## BiCuPtS3 (P212121)
r2SCAN meta-GGA results
elastic constant C$_{11}$: 81.0 GPa
elastic constant C$_{12}$: 51.9 GPa
elastic constant C$_{13}$: 65.4 GPa
elastic constant C$_{22}$: 109 GPa
elastic constant C$_{23}$: 60.5 GPa
elastic constant C$_{33}$: 115 GPa

## Ag2CdSiSe3S (Cm)
r2SCAN+rVV10 and r2SCAN results
elastic constant C$_{46}$: -0.2 GPa

## KPrP$_{4}$O$_{12}$ (P2$_{1}$)
r2SCAN meta-GGA results
elastic constant C$_{11}$: 83.7 GPa
elastic constant C$_{12}$: 15.9 GPa
elastic constant C$_{13}$: 35.2 GPa
elastic constant C$_{22}$: 89.8 GPa
elastic constant C$_{23}$: 27.8 GPa
elastic constant C$_{33}$: 96.5 GPa

## ZnTiAs2O6 (Cm)
r2SCAN meta-GGA results
elastic constant C$_{46}$: 9.1 GPa

## LaRhTe (F-43m)
r2SCAN+rVV10 and r2SCAN results
elastic constant C$_{11}$: 177 GPa
elastic constant C$_{12}$: 57.0 GPa
elastic constant C$_{44}$: 24.2 GPa

## ZnGaAlS$_{4}$ (I$\bar{4}$)
r2SCAN meta-GGA results
elastic constant C$_{11}$: 73.9 GPa
elastic constant C$_{12}$: 35.5 GPa
elastic constant C$_{13}$: 40.6 GPa
elastic constant C$_{33}$: 81.8 GPa
elastic constant C$_{44}$: 44.5 GPa
elastic constant C$_{66}$: 43.6 GPa

## V$_{4}$SiSe$_{4}$S$_{4}$ (F$\bar{4}$3m)
r2SCAN+U and PBEsol+U results
elastic constant C$_{11}$: 90.2 GPa
elastic constant C$_{12}$: 38.2 GPa
elastic constant C$_{13}$: 30.5 GPa
elastic constant C$_{22}$: 92.3 GPa
elastic constant C$_{23}$: 32.2 GPa
elastic constant C$_{33}$: 93.3 GPa

## Y$_{6}$MgSi$_{2}$S$_{14}$ (P3)
r2SCAN meta-GGA results
elastic constant C$_{15}$: -1.6 GPa

## Zn$_{2}$MnF$_{6}$ (R3)
r2SCAN+U and HSE06 results
elastic constant C$_{11}$: 92.0 GPa
elastic constant C$_{12}$: 47.0 GPa
elastic constant C$_{13}$: 41.3 GPa
elastic constant C$_{33}$: 87.0 GPa
elastic constant C$_{44}$: 28.7 GPa
elastic constant C$_{14}$: -4.8 GPa

## In$_{2}$S$_{3}$ (Cc)
r2SCAN+rVV10 and r2SCAN results
elastic constant C$_{46}$: -7.9 GPa

## Cu$_{2}$InGaTe$_{2}$Se$_{2}$ (C2)
r2SCAN+rVV10 and r2SCAN results
elastic constant C$_{44}$: 33.5 GPa
elastic constant C$_{55}$: 15.6 GPa
elastic constant C$_{66}$: 34.6 GPa
elastic constant C$_{15}$: 1.1 GPa
elastic constant C$_{25}$: -0.1 GPa
elastic constant C$_{35}$: 0.1 GPa

## BiTeO$_{4}$ (C2)
r2SCAN meta-GGA results
elastic constant C$_{11}$: 160 GPa
elastic constant C$_{12}$: 44.0 GPa
elastic constant C$_{13}$: 83.0 GPa
elastic constant C$_{22}$: 108 GPa
elastic constant C$_{23}$: 56.9 GPa
elastic constant C$_{33}$: 117 GPa